Calculated properties

Within a mean-field microkinetic model on optB88-vdW//rev-vdW-DF2 (worse than guessing on published processes), thermal ALD of NiSi2 on Si-terminated NiSi2(111) using Ni(CH2CHCH2)2 and then SiH2Cl2 (doses: 10 Pa for 2 s then 100 Pa for 10 s, with 5 s purges) (remark: this model missed its lab check; growth from the precursor alone may be false; the model has no sink for the precursor's carbon, so any that stays limits growth; saturation is unsure, as dense layers rebuild the surface; no growth of NiSi2, with solid C favoured; that may be false, as this functional puts deposition too far uphill; not yet steady) is found to have a net Ni atom uptake per ALD cycle at 100 °C of 0.038 atoms/nm², a net Si atom uptake per ALD cycle at 100 °C of 0.018 atoms/nm², a net Ni atom uptake per ALD cycle at 200 °C of 0.043 atoms/nm² and a net Si atom uptake per ALD cycle at 200 °C of 0.00 atoms/nm². thermal ALD of NiSi on Ni/Si-terminated NiSi(111) from Ni(iPr-amd)2, then SiH4 (doses: 10 Pa for 2 s then 100 Pa for 10 s, with 5 s purges, iPr-amd: N,N'-diisopropylacetamidinate) was studied in a mean-field microkinetic model on optB88-vdW//rev-vdW-DF2 (worse than guessing on published processes) (remark: this model missed its lab check; growth from the precursor alone may be false; the precursor already loosens a ligand as it lands; the model has no sink for the precursor's carbon, so any that stays limits growth; no growth of NiSi, with solid SiC favoured; that may be false, as this functional puts deposition too far uphill; not yet steady), where its net Ni atom uptake per ALD cycle at 100 °C equals 0.0081 atoms/nm² and its net Si atom uptake per ALD cycle at 100 °C equals 0.061 atoms/nm².